First-principles data

Formula; Symmetry; Case; experiment; Theory; Remark; Result
NiCu; P-6m2; -; -; DFT (PBEsol); -; "Fermi-surface average of vF 3.474 10⁵ m/s; Drude plasma energy ħω_p averaged over directions 5.472 eV; ωp (basal plane) 5.860 eV; bare c-axis plasma frequency ωp,c 4.600 eV; ρ0λ averaged over transport directions 6.723 10⁻¹⁶ Ω m²; resistivity–mean free path product in the basal plane 5.694 10⁻¹⁶ Ω m²"
SnSb; P4/mmm; +1.5% uniaxial strain along [110]; -; PBE+D3(BJ); doubtful; Fermi-surface average of vF 11.87 10⁵ m/s
PdAu3; Pm-3m; lattice fixed to that of NiAu3; -; DFT (LDA); doubtful; Fermi-surface average of vF 9.752 10⁵ m/s
AgSn; R-3m; -; -; DFT (r2SCAN); doubtful; Fermi-surface average of vF 12.85 10⁵ m/s
SrSnSi2; P4/mmm; P = 0.5 GPa; -; MS2; doubtful; Fermi-surface average of vF 6.423 10⁵ m/s
MnO (manganese(II) oxide); P4_2/mmc; -; MnO (Fm-3m): ordered moment 4.58 μB (for Mn); DFT (PBEsol); not the ground state; "Fermi-surface average of vF 2.530 10⁵ m/s; largest local magnetic moment (spin contribution) 2.697 μ_B"
Cu2SbBr; P3m1; -; -; DFT (PBE); doubtful; Fermi-surface average of vF 6.367 10⁵ m/s
FePtPdNi; Pmmm; -; -; DFT (PBEsol); -; "Fermi-surface average of vF 3.264 10⁵ m/s; spin polarisation near the Fermi level -54.04 %; largest local magnetic moment (spin contribution) 3.198 μ_B"
InBSb2; R3m; -; -; optB88-vdW; doubtful; Fermi-surface average of vF 4.529 10⁵ m/s
NbN (niobium nitride); P6_3/mmc; lattice fixed to that of HfN; -; SCAN; doubtful; Fermi-surface average of vF 5.004 10⁵ m/s
InSn; P6_3/mmc; -; -; WC; doubtful; Fermi-surface average of vF 10.79 10⁵ m/s
PtTe2 (platinum ditelluride); P-3m1; -; -; DFT (PBE); doubtful; Fermi-surface average of vF 5.585 10⁵ m/s